DFT results

* Rh<sub>4</sub>Sb<sub>3</sub>Te<sub>5</sub> (space group R3): r2SCAN formation energy -0.52 eV atom⁻¹